DFT results

Compound & Symmetry & Case & Theory & Remark & Maximum zone-center phonon frequency (no LO-TO splitting) [1/cm] \\
\hline
tetragonal CoCu$_2$O$_4$Pb & P4/mmm & - & CHGNet 0.3.0 (machine-learned potential) & without LO-TO splitting & 525 \\
tetragonal AuGaTe$_2$ & I-42d & lattice fixed to that of AgGaTe$_2$ & GGA-PBEsol & without LO-TO splitting & 193 \\
Sr4SiGeO8 & F222 & +0.75% shear strain between [100] and [001] & PET-OMat-S (machine-learned potential) & without LO-TO splitting & 845 \\
BaPtGaSn2 & Imm2 & - & r²SCAN & without LO-TO splitting & 182 \\
tetragonal Cu$_3$Hf$_2$Pd & P4mm & - & GGA-PBEsol & without LO-TO splitting & 201 \\
tetragonal AlAu$_2$Mg & P4/mmm & - & BEEF-vdW & without LO-TO splitting & 251 \\
Ba2LuPO6 & Fm-3m & - & PET-OMat-S (machine-learned potential) & without LO-TO splitting & 716 \\
orthorhombic K$_2$PtS$_2$ & Cmc2$_1$ & - & GGA-PBEsol & without LO-TO splitting & 352 \\
orthorhombic AlNbO$_4$ & Cmmm & - & MACE-MPA-0 (machine-learned potential) & without LO-TO splitting & 781 \\
cubic GeIrV & F-43m & - & CAM-B3LYP & without LO-TO splitting & 245 \\
triclinic Br$_3$CdCl$_3$RbSb & P1 & - & PET-OMAD-S (machine-learned potential) & without LO-TO splitting & 223 \\
KGaGeS4 & I-4 & - & HSE & without LO-TO splitting & 398 \\